First-principles data

formula & case & method & remark & result \\
\hline
Co(0001) (clean surface) & Cl atom (in ClHSi; bonded to Si) of reacted SiH3Cl (split into ClH2Si (on Co) and H (on Co)), adsorbed at a surface density of 1.19 × 10¹⁴ per cm² & RPBE ΔSCF on r²SCAN+rVV10 geometries & its lab check passed, but had no case like this; other products may be lower & core-level Cl 2p3/2 binding energy (from the Fermi level, calibrated to one measured line) 199.42 eV \\
bare NiAl(110) surface & Cl atom (bonded to Nb) of intact adsorbed NbCl5, adsorbed at a surface density of 1.08 × 10¹⁴ per cm² & r²SCAN ΔSCF on r²SCAN+rVV10 geometries & its lab check passed, but had no case like this; a charge-transfer final state, so the main line may lie higher & core-level Cl 2p3/2 binding energy (from the Fermi level, calibrated to one measured line) 197.42 eV \\
Pd(111) (clean surface) & Cl atom (in Cl2Si; bonded to Si; one of 2 alike) of reacted SiH2Cl2 (split into Cl2Si (on Pd) and 2 × H (on Pd)), adsorbed at a surface density of 0.95 × 10¹⁴ per cm² & RPBE ΔSCF on r²SCAN+rVV10 geometries & its lab check passed, but had no case like this; other products may be lower & core-level Cl 2p3/2 binding energy (from the Fermi level, calibrated to one measured line) 198.66 eV \\
NH₂- and NH-covered beta-phase Si₃N₄(10-10) (4.5 and 4.5 per nm², respectively) & Cl atom (bonded to Zr; one of 2 alike) of intact adsorbed ZrCl4, adsorbed at a surface density of 0.76 × 10¹⁴ per cm² & HSE06 ΔSCF on r²SCAN+rVV10 geometries & its lab check passed, but had no case like this & core-level Cl 2p3/2 binding energy (from the vacuum level of the adsorbate-free surface, calibrated to one measured line) 202.25 eV \\
hydroxylated hexagonal La2O3(0001), with 10.0 OH per nm² & Cl atom (bonded to Hf, and to La of the surface) of intact adsorbed HfCl4, coverage 0.83 per nm² & HSE06 ΔSCF on r²SCAN+rVV10 geometries & its lab check passed, but had no case like this; one of several forms of this termination; the surface is metastable, as it has a lower form; a bond of the surface opens; a little less sure, as it converged slowly & core-level Cl 2p3/2 binding energy (from the vacuum level of the adsorbate-free surface, calibrated to one measured line) 202.41 eV \\
(OH + H)/Si(100)-(2×1) (one pair per dimer, all OH on one side of the row) & Cl atom (bonded to Al; one of 2 alike) of intact adsorbed AlMeCl2, adsorbed at a surface density of 0.85 × 10¹⁴ per cm² & r²SCAN ΔSCF on r²SCAN+rVV10 geometries & its lab check passed, but had no case like this; the surface is metastable, as it has a lower form & core-level Cl 2p3/2 binding energy (from the vacuum level of the adsorbate-free surface, calibrated to one measured line) 203.28 eV \\
bare Au(111) & Cl atom (in Cl3Ti; bonded to Ti; one of 3 alike) of the adsorbed product of the step TiCl4 → TiCl3* + Cl*, coverage 0.86 per nm² & r²SCAN ΔSCF on r²SCAN+rVV10 geometries & its lab check passed, but had no case like this; the real surface's full reconstruction is left out; the product may have lower forms & core-level Cl 2p3/2 binding energy (from the Fermi level, calibrated to one measured line) 198.19 eV \\
amorphous SiO2 with 4.1 OH per nm² & Cl atom (in ClP; bonded to P) of the adsorbed product of the step O-H* + O-PCl2* → (O)2PCl* + HCl (earlier: PCl3 binds at O-H and loses Cl as HCl), coverage 0.69 per nm² & HSE06 ΔSCF on r²SCAN+rVV10 geometries & its lab check passed, but had no case like this; one small patch, and a learned potential made the glass; the surface is metastable, as it has a lower form; the product may have lower forms & core-level Cl 2p3/2 binding energy (from the vacuum level of the adsorbate-free surface, calibrated to one measured line) 205.38 eV \\
clean amorphous Al₂O₃ surface & Cl atom (in BCl2; bonded to B) of reacted BCl3 (split into BCl2 (on Al and O) and Cl (on Al)), adsorbed at a surface density of 0.90 × 10¹⁴ per cm² & r²SCAN ΔSCF on r²SCAN+rVV10 geometries & its lab check passed, but had no case like this; one small patch, and a learned potential made the glass; other products may be lower & core-level Cl 2p3/2 binding energy (from the vacuum level of the adsorbate-free surface, calibrated to one measured line) 205.20 eV \\
AlN(10-10), with one NH2 on each top Al and one H on each top N & Cl atom (bonded to Al; accepting 3 H bonds from N; one of 2 alike) of intact adsorbed AlCl3, coverage 1.08 per nm² & PBEsol ΔSCF on r²SCAN+rVV10 geometries & its lab check passed, but had no case like this & core-level Cl 2p3/2 binding energy (from the vacuum level of the adsorbate-free surface, calibrated to one measured line) 202.22 eV \\
F-terminated amorphous HfO₂ (6.7 F nm⁻²) & Cl atom (bonded to Si, and to Hf of the surface) of intact adsorbed SiMe3Cl, adsorbed at a surface density of 0.84 × 10¹⁴ per cm² & r²SCAN ΔSCF on r²SCAN+rVV10 geometries & its lab check passed, but had no case like this; one small patch, and a learned potential made the glass; the surface is metastable, as it has a lower form & core-level Cl 2p3/2 binding energy (from the vacuum level of the adsorbate-free surface, calibrated to one measured line) 205.78 eV \\
hydroxylated wurtzite ZnO(0001), with 5.6 bridging OH per nm² & Cl atom (bonded to Si, and to Zn of the surface) of intact adsorbed SiH2Cl2, coverage 0.92 per nm² & r²SCAN ΔSCF on r²SCAN+rVV10 geometries & its lab check passed, but had no case like this; the slab has an unscreened polarization field; the slab's own field lowers the top's lines by roughly 0.2 eV against the substrate's; at best metastable, as a reacted form is lower; a bond of the surface opens & core-level Cl 2p3/2 binding energy (from the vacuum level of the adsorbate-free surface, calibrated to one measured line) 203.10 eV \\
bixbyite In₂O₃ exposing an adsorbate-free (111) plane & Cl atom (bonded to 2 In of the surface) of reacted SiH2Cl2 (split into ClH2Si (on O) and Cl (on In)), adsorbed at a surface density of 0.56 × 10¹⁴ per cm² & PBEsol ΔSCF on r²SCAN+rVV10 geometries & its lab check passed, but had no case like this; other products may be lower & core-level Cl 2p3/2 binding energy (from the vacuum level of the adsorbate-free surface, calibrated to one measured line) 203.40 eV \\
bare C54-TiSi2(001) & Cl atom (in CH3Cl2Si; bonded to Si, and to Ti of the surface; one of 2 alike) of reacted SiMeCl3 (split into CH3Cl2Si (on Si and Ti) and Cl (on Ti)), coverage 0.64 per nm² & RPBE ΔSCF on r²SCAN+rVV10 geometries & its lab check passed, but had no case like this; the thin slab distorts; the surface is metastable, as it has a lower form; other products may be lower & core-level Cl 2p3/2 binding energy (from the Fermi level, calibrated to one measured line) 200.10 eV \\
Rh(111) (clean surface) & Cl atom (bonded to Mo) of intact adsorbed MoCl5, adsorbed at a surface density of 1.01 × 10¹⁴ per cm² & r²SCAN ΔSCF on r²SCAN+rVV10 geometries & its lab check passed, but had no case like this; includes a rearrangement of the slab; a charge-transfer final state, so the main line may lie higher & core-level Cl 2p3/2 binding energy (from the Fermi level, calibrated to one measured line) 197.25 eV \\
hydroxylated monoclinic ZrO2(-111), with 4.5 bridging OH per nm² & Cl atom (bonded to Ta) of intact adsorbed TaCl5, coverage 0.75 per nm² & HSE06 ΔSCF on r²SCAN+rVV10 geometries & its lab check passed, but had no case like this; a bond of the surface opens & core-level Cl 2p3/2 binding energy (from the vacuum level of the adsorbate-free surface, calibrated to one measured line) 202.95 eV \\
amorphous Ta₂O₅ with a surface OH density of 4.7 nm⁻² & Cl atom (bonded to Hf, and to Ta of the surface) of intact adsorbed HfCl4, adsorbed at a surface density of 0.79 × 10¹⁴ per cm² & HSE06 ΔSCF on r²SCAN+rVV10 geometries & its lab check passed, but had no case like this; one small patch, and a learned potential made the glass; the surface is metastable, as it has a lower form & core-level Cl 2p3/2 binding energy (from the vacuum level of the adsorbate-free surface, calibrated to one measured line) 203.37 eV \\
clean β-Ga₂O₃(010) slab & Cl atom (bonded to Hf; Cl-Hf 2.36 Å) of intact adsorbed HfCl4, adsorbed at a surface density of 0.73 × 10¹⁴ per cm² & PBEsol ΔSCF on r²SCAN+rVV10 geometries & its lab check passed, but had no case like this; the surface is metastable, as it has a lower form; at best metastable, as a reacted form is lower; a bond of the surface opens & core-level Cl 2p3/2 binding energy (from the vacuum level of the adsorbate-free surface, calibrated to one measured line) 204.13 eV \\
Ir(111), with a quarter layer of O in fcc hollows (2×2) & Cl atom (bonded to Ir of the surface) of reacted WOCl4 (split into Cl3OW (on Ir and O) and Cl (on Ir)), coverage 0.98 per nm² & r²SCAN ΔSCF on r²SCAN+rVV10 geometries & its lab check passed, but had no case like this; other products may be lower & core-level Cl 2p3/2 binding energy (from the Fermi level, calibrated to one measured line) 196.82 eV \\
monoclinic ZrO₂(010) sandwiched between TiN(001) electrodes with an excess of 5.5 O atoms/nm² & added Cl atom (bonded to 5 Ti at 2.45 to 2.50 Å; in the electrode's outer plane) at Cl on N's site (in the electrode's outer plane) in a stack & PBEsol ΔSCF on r²SCAN geometries & atoms' shifts narrowly missed their lab check; one small model of the interface; the oxide's binding energies are probably too high & core-level Cl 2p3/2 binding energy (from the Fermi level, calibrated to one measured line) 200.21 eV \\
Ru(0001)-(2×2) with 0.25 ML of O in hcp sites & Cl atom (bonded to W, and to Ru of the surface; one of 2 alike) of intact adsorbed WCl5, adsorbed at a surface density of 0.99 × 10¹⁴ per cm² & PBEsol ΔSCF on r²SCAN+rVV10 geometries & its lab check passed, but had no case like this & core-level Cl 2p3/2 binding energy (from the Fermi level, calibrated to one measured line) 198.66 eV \\
uncovered, distorted (100) face of TaN in its cubic phase & Cl atom (in ClSi; bonded to Si, and to Ta of the surface) of reacted SiCl2 (split into ClSi (on N and Ta) and Cl (on Ta)), adsorbed at a surface density of 0.65 × 10¹⁴ per cm² & RPBE ΔSCF on r²SCAN+rVV10 geometries & its lab check passed, but had no case like this; the thin slab distorts; the surface is metastable, as it has a lower form; includes a rearrangement of the slab; the slab is probably too thin, so it may be 0.4 eV off; other products may be lower & core-level Cl 2p3/2 binding energy (from the Fermi level, calibrated to one measured line) 199.46 eV \\
bare Cu2O(111) & Cl atom (in Cl2HSi; bonded to Si) of reacted SiHCl3 (split into Cl2HSi (on Cu and O) and Cl (on Cu)), coverage 0.81 per nm² & r²SCAN ΔSCF on r²SCAN+rVV10 geometries & its lab check passed, but had no case like this; another termination may be more stable; the surface is metastable, as it has a lower form; includes a rearrangement of the slab; other products may be lower; less sure, as electrons probably drifted into a level that the hole pulls down & core-level Cl 2p3/2 binding energy (from the vacuum level of the adsorbate-free surface, calibrated to one measured line) 205.62 eV \\
Pt(111) (clean surface) & Cl atom (in Cl2Ti; bonded to Ti; one of 2 alike) of the adsorbed product of the step TiCl3* → TiCl2* + Cl* (earlier: TiCl4 dissociates at its bond to Cl), adsorbed at a surface density of 0.94 × 10¹⁴ per cm² & PBEsol ΔSCF on r²SCAN+rVV10 geometries & its lab check passed, but had no case like this; the program warned about the relaxation's electronic state; the product may have lower forms & core-level Cl 2p3/2 binding energy (from the Fermi level, calibrated to one measured line) 197.96 eV \\